DFT results

GFN1-xTB (tight binding) run on InBi3Te3 [R3m], +1% biaxial strain in the (0001) plane finished: energy relative to the unstrained cell = 0.598 meV/atom, mean in-plane stress, positive in tension = 0.448 GPa
MEAM (force field) run on trigonal Fe2Ni [P-3m1], +1.5% biaxial strain in (10-10), no Poisson relaxation finished: energy relative to the unstrained cell = 6.374 meV/atom, mean in-plane stress, positive in tension = 5.639 GPa
LDA run on rhombohedral MgSnO3 [R32], under uniaxial strain of -2.4% in the [11-20] direction finished: energy relative to the unstrained cell = 4.529 meV/atom, uniaxial stress, positive in tension = -5.416 GPa
r2SCAN run on monoclinic ZrTa4C5 [C2/m], +2.4% biaxial strain in (001), no Poisson relaxation (remark: doubtful) finished: energy relative to the unstrained cell = 30.65 meV/atom
Tersoff (force field) run on rhombohedral GeSi13 [R3m], biaxially strained by +1.2% in the (0001) plane finished: energy relative to the unstrained cell = 3.775 meV/atom, mean in-plane stress, positive in tension = 2.460 GPa
MACE-MPA-0 (machine-learned potential) run on LiNbO2 [P63/mmc], +0.5% biaxial strain in the (0001) plane finished: energy relative to the unstrained cell = 0.710 meV/atom, mean in-plane stress, positive in tension = 2.268 GPa
MACE-MPA-0 (machine-learned potential) run on NbW3Si8 [Cmmm], +2% uniaxial strain along [010], other dimensions held finished: energy relative to the unstrained cell = 10.30 meV/atom, uniaxial stress, positive in tension = 11.67 GPa
PBEsol run on marcasite-type RuSb2, biaxially strained by +0.75% in the (100) plane finished: energy relative to the unstrained cell = 1.600 meV/atom, mean in-plane stress, positive in tension = 1.682 GPa
PBEsol run on tetragonal Sn2Si3Ge5 [I-4m2], +3% biaxial strain in (100), no Poisson relaxation finished: energy relative to the unstrained cell = 19.53 meV/atom, mean in-plane stress, positive in tension = 4.085 GPa
PBE+D3 run on SnSSe [P2/m], +1% uniaxial strain along [001] finished: energy relative to the unstrained cell = 0.747 meV/atom, uniaxial stress, positive in tension = 0.968 GPa
MACE-MPA-0 (machine-learned potential) run on orthorhombic Fe3CoB2 [Fmm2], under uniaxial strain of +2.4% in the [010] direction finished: energy relative to the unstrained cell = 5.579 meV/atom, uniaxial stress, positive in tension = 8.142 GPa
CHGNet 0.3.0+D3(BJ) (machine-learned potential) run on trigonal Hf2SSe3 [P-3m1], +2% biaxial strain in (0001), no Poisson relaxation finished: energy relative to the unstrained cell = 4.368 meV/atom, mean in-plane stress, positive in tension = 1.537 GPa
CHGNet 0.3.0 (machine-learned potential) run on WNbTe4, atomically thin sheet, biaxial in-plane strain ε = +1% finished: energy relative to the unstrained cell = 0.737 meV/atom, mean in-plane stress, positive in tension = 0.302 N/m
MACE-MPA-0 (machine-learned potential) run on LiZnSb [P4/nmm], +1% biaxial strain in the (100) plane finished: energy relative to the unstrained cell = 0.618 meV/atom, mean in-plane stress, positive in tension = 0.468 GPa
PBE run on orthorhombic TiMo [Cmmm], under uniaxial strain of +3% in the [001] direction (remark: doubtful) finished: energy relative to the unstrained cell = 6.780 meV/atom
PBE run on thortveitite-type Mg2As2O7 [C2/m], +2% [100] uniaxial strain, lateral dimensions fixed finished: energy relative to the unstrained cell = 1.864 meV/atom, uniaxial stress, positive in tension = 2.686 GPa